Computed values

crystal, space group, method, effective density of valence states at 300 K [per cm³], distance to the next valence band of its spin [eV], distance to the valence top of the other spin [eV]
monoclinic Gd₂Cu(SeO₃)₄, P2₁/c, r²SCAN, 1.6e+20, 0.06, 0.52
monoclinic K₃CeNp₂Te₆, C2/m, r²SCAN+rVV10, 2.3e+20, 0.00, 0.91
triclinic Li₇Nb₈O₂₄, P1, r²SCAN, 8.2e+20, 0.01, 0.03
monoclinic Rb₂FePu₃O₁₂, C2/m, r²SCAN, 4.2e+20, 0.04, 0.71
monoclinic NaEuAs₂O₇, C2, r²SCAN, 2.8e+20, 0.07, 0.66
Cu2CoMn3(PO4)6, P1, r²SCAN+U, 1.8e+20, 0.21, 0.69
V3Sb(PO4)4, Pm, r²SCAN+U, 4.2e+20, 0.07, 0.87
orthorhombic Sr₅MnFe₄O₁₀, Fmmm, r²SCAN+U, 1.8e+20, 0.59, 0.07